Calculated properties

- Sc2In2SeS5 [Cm, monoclinic]: HSE06+D3 crystal density 3.845 g cm⁻³, mean NN distance 2.471 Å, lattice parameter a 19.82 Å, b-axis length 3.865 Å, unit cell dimension c 6.693 Å, lattice angle β of the conventional cell 109.7 °
- α-SnO [P4/nmm], +2.4% shear strain between [001] and [110]: HISS theoretical smallest valence-to-conduction band gap at the same k-point 2.955 eV; vs lab value: unstrained SnO (P4/nmm): smallest direct gap = 2.27 eV
- BaSrTl2I6 [R3], +4.5% uniaxial strain along [0001]: PBEsol+D3 (remark: doubtful: it relaxed to a cell whose proportions differ from the given one's by over 8%) hole effective mass (harmonic mean over directions) 0.956 m₀, strain energy 0.722 meV/atom, longitudinal stress in uniaxial tension (+) or compression (−) 0.128 GPa
- In2Ga2S3Te [Pm, monoclinic]: r2SCAN m_e* 0.36 m₀